Q: What does mBEEF give for CeOsSi3 [I4mm]?
A: The mean density of states in a window of roughly ±0.2 eV centred on EF is 0.681 states/eV per atom.

Q: What does HISS give for a (100) surface slab of Pt2ZnGa2 (ca. 14 Å thick, in the ordered crystal's own setting, outermost Ga sites occupied by Al)?
A: The mean density of states in a window of roughly ±0.2 eV centred on EF is 0.234 states/eV per atom.

Q: What does BEEF-vdW give for a (100) film of ZrPd2Al5 (about 10 Å thick (on the ordered crystal's own axes), with In for the outermost Al) (remark: doubtful)?
A: The mean density of states in a window of roughly ±0.2 eV centred on EF is 0.427 states/eV per atom.

Task: estimate the HSE06 result for Rh7Co2 [P-31m] (remark: not the ground state).
Answer: mean density of states in a window of roughly ±0.2 eV centred on EF 0.697 states/eV per atom, spin polarization P close to the Fermi level -16.40 % and largest local spin magnetic moment μ_spin 2.421 μ_B